Q: What does r²SCAN give for Cs<sub>2</sub>YAcS<sub>4</sub> [R-3m] (window: 200 300)?
A: The frequency of the most intense IR-active phonon from 200 to 300 cm⁻¹ is 220 cm⁻¹, the maximum IR mode intensity (200–300 cm⁻¹) is 514 km/mol per formula unit, the total IR intensity per unit volume between 200 and 300 cm⁻¹ is 2.00 km/mol per Å³, the strongest IR line intensity at 200–300 cm⁻¹ normalized to the sum over the entire spectrum is 17 % and the frequency of the highest optical mode at q = 0 neglecting LO–TO splitting is 277 cm⁻¹.